* I41/amd YSi2(001)/Fm-3m LaSe(100) interface: r2SCAN+rVV10 separation work 1.43 J/m2, shortest nearest-neighbour distance across the interface 2.87 angstrom, work function difference (YSi2 minus LaSe) 2.24 eV
* Fm-3m AgCl(100)/P-62m SrP(10-10) heterointerface: r2SCAN+rVV10 with HSE06 band edges hole barrier from AgCl into SrP -1.21 eV, electron barrier from SrP into AgCl 0.0173 eV
* HfS2 monolayer/Mg(0001): r2SCAN+rVV10 unrelaxed separation energy per unit area 0.622 J/m2, monolayer–substrate separation 2.47 angstrom, contact work function 3.90 eV, vacuum level with the sheet relative to that without it 1.14 eV
* Mo contact to AlAs(001): r2SCAN with HSE06 band edges (remark: this method failed a lab check: a barrier's change between two contacts on one III–V crystal; this method failed a lab check: a barrier's change between two nitrides or other such compounds on Si or Ge) Schottky barrier Φ_n 0.837 eV, Schottky barrier Φ_p 1.16 eV
* P-3m1 CaMg2N2(0001) on F-43m AgI(111)B: r2SCAN+rVV10 with HSE06 band edges hole barrier from CaMg2N2 into AgI 1.39 eV, electron barrier from AgI into CaMg2N2 2.42 eV
* PrFe4B4 (P42/n, tetragonal): r2SCAN meta-GGA B_0 156 GPa
* R-3m Sr3V2O8(01-12)/Fm-3m SrO(100) interface: r2SCAN+rVV10 separation work 0.715 J/m2, shortest nearest-neighbour distance across the interface 2.44 angstrom, interface dipole 0.302 eV
* LiCu4 (I4/m, tetragonal): r2SCAN meta-GGA r2SCAN-calculated adhesion work W_adh at the interface with MgO(001) 0.55 J/m2